## IIn2Sb [P63mc], +1% equibiaxial strain in (0001)
PBE+D3(BJ) results
strain along the (0001) plane normal: -0.715 %

## Hf4AlSiC2 [Pm], at 20 GPa
AM05 results
density of electronic states g(E) within roughly 0.2 eV on either side of the Fermi level: 0.251 states/eV per atom

## A15 V3Pb [Pm-3n]
PBEsol results
density of electronic states g(E) within roughly 0.2 eV on either side of the Fermi level: 1.363 states/eV per atom

## rutile tin(IV) oxide [P42/mnm]
r2SCAN results
orientationally averaged effective hole mass (harmonic average): 1.422 m0

## ordered Co2Ge0.5Si0.5 [P-6m2]
PBE results
atomic volume: 11.1 Å^3/atom

## pyrite-type CdSe2
HSE06@PBE results
computed bandgap energy: 1.40 eV

## CdGa4O8Zn [F-43m], at 10 GPa
PBEsol results
computed bandgap energy: 2.28 eV

## TaN [P-62m], +3% biaxial strain in the (0001) plane, other dimensions held
PBEsol results
avg. NN distance r_NN: 2.116 Å
d_min(N–first shell): 2.078 Å
distance from N to its farthest first-shell neighbor: 2.193 Å

## Bi2Fe2LiNa [P4mm]
PBEsol results
density of electronic states g(E) within roughly 0.2 eV on either side of the Fermi level: 0.363 states/eV per atom
maximum spin magnetic moment on a single atom: 2.509 Bohr magnetons

## cubic PbTiO3 [Pm-3m]
LDA results
bulk modulus B_0: 205 GPa
measured: PbTiO3 (tetragonal perovskite, P4mm): bulk modulus = 88 GPa (single crystal, Brillouin light scattering)

## Li2NbO6Ta [R-3], uniaxial strain ε = +1.5% along [1-100]
PBE results
remark: doubtful
conduction-band effective mass: 0.62 m0

## CrN2Nb [P4/mmm], uniaxial strain ε = +1.6% along [001]
r2SCAN results
net magnetization: 0.63 μ_B/atom

## ordered ZrSi0.5Ge0.5 [Pmn21]
TPSS results
computed bandgap energy: 0.00 eV

## IrNiSi4 [R-3m]
PET-OMat-S (machine-learned potential) results
bulk modulus B_0: 157 GPa

## Li4O6VY [C2]
LAK results
computed direct gap E_g,dir: 2.326 eV

## B2N3Sc [Amm2]
r2SCAN+rVV10 results
remark: doubtful: it includes the strain energy of another functional's geometry
enthalpy of formation: -0.97 eV/atom

## ordered Ga0.75Al0.25N [Cmmm]
PET-MAD-S 1.6 (machine-learned potential) results
remark: without LO-TO splitting
top zone-centre optical mode: 684 cm-1

## Mg5O7Zn2 [R-3m], uniaxial strain ε = +1.5% along [11-20]
PBEsol results
atomic volume: 9.5 Å^3/atom

## hcp copper [P63/mmc], +1.2% equibiaxial strain in (11-20)
GFN1-xTB (tight binding) results
remark: without LO-TO splitting
top zone-centre optical mode: 141 cm-1

## NaS3Ta [Amm2]
LAK results
computed bandgap energy: 0.22 eV

## O9Pb3SnTi2 [P4/mmm]
PBE results
remark: without LO-TO splitting
top zone-centre optical mode: 725 cm-1

## silicon(IV) oxide [Cmcm], (100) in-plane biaxial strain of +1%, no out-of-plane cell relaxation
Tersoff (force field) results
total energy per atom referenced to zero strain: 2.740 meV/atom
mean in-plane normal stress in the tension-positive convention: 2.179 GPa

## Al5CoNi4 [P4/mmm], uniaxial strain ε = +1% along [100]
PBEsol results
density of electronic states g(E) within roughly 0.2 eV on either side of the Fermi level: 0.474 states/eV per atom
total energy per atom referenced to zero strain: 0.588 meV/atom
σ_uniaxial (tensile > 0): 1.443 GPa

## ordered Ge0.5Si0.5O2 [Fmmm], at 3 GPa
PBE results
conduction-band effective mass: 0.52 m0